P-type carriers in Y2(CN2)3 [C2/m, monoclinic] was studied in HSE06 + SOC, where its Seebeck coefficient at 300 K (doping 1e+18 per cm³) equals 625 μV/K, its Seebeck coefficient at 300 K (doping 1e+19 per cm³) equals 427 μV/K, its Seebeck coefficient at 300 K (doping 1e+20 per cm³) equals 232 μV/K and its Seebeck coefficient at 300 K (doping 1e+21 per cm³) equals 68 μV/K.
HfAuAl [F-43m, cubic] was studied in r2SCAN, where its strongest Raman line equals 259 cm-1, its strongest Raman line percent of area equals 58, its strongest Raman line efficiency equals 6400 ×10⁻⁹ per cm per sr, its total Raman efficiency equals 11000 ×10⁻⁹ per cm per sr and its mean electronic permittivity equals 17.68.
Within r2SCAN, YMg2Ni9 [R-3m] is found to have a rms displacement at 298 K (Y, c) of 0.086 Å, a rms displacement at 298 K (Y, perpendicular to c) of 0.074 Å, a rms displacement at 298 K (Mg, c) of 0.086 Å, a rms displacement at 298 K (Mg, perpendicular to c) of 0.086 Å, a rms displacement at 298 K (Ni, c) of 0.070 Å and a rms displacement at 298 K (Ni, perpendicular to c) of 0.076 Å.
Within HSE06 + SOC, electrons in the conduction band of SnTaF7 [P2_1/m, monoclinic] is found to have a Seebeck coefficient at 300 K (doping 1e+18 per cm³) of -653 μV/K, a Seebeck coefficient at 300 K (doping 1e+19 per cm³) of -456 μV/K, a Seebeck coefficient at 300 K (doping 1e+20 per cm³) of -263 μV/K and a Seebeck coefficient at 300 K (doping 1e+21 per cm³) of -107 μV/K.
CdAlCl4 [P-1] was studied in r2SCAN+rVV10 and r2SCAN, where its strongest infrared line equals 463 cm-1, its strongest infrared line's intensity equals 316 km/mol, its total infrared intensity equals 1095 km/mol and its highest polar longitudinal frequency equals 536 cm-1.
ZnGaAlTeSe3 [P1] was studied in r2SCAN+rVV10, where its mean phonon frequency (Zn) equals 142 cm-1, its mean phonon frequency (Ga) equals 174 cm-1, its mean phonon frequency (Al) equals 306 cm-1, its mean phonon frequency (Te) equals 115 cm-1 and its mean phonon frequency (Se) equals 150 cm-1.
P-type carriers in CaZr4O9 [C2/m, monoclinic] was studied in r2SCAN + SOC, where its Seebeck coefficient at 300 K (doping 1e+18 per cm³) equals 587 μV/K, its Seebeck coefficient at 300 K (doping 1e+19 per cm³) equals 389 μV/K, its Seebeck coefficient at 300 K (doping 1e+20 per cm³) equals 200 μV/K and its Seebeck coefficient at 300 K (doping 1e+21 per cm³) equals 95 μV/K.
Within r2SCAN and r2SCAN+rVV10, ZnInAsTe [R3m, rhombohedral] is found to have a static dielectric constant of 12.9.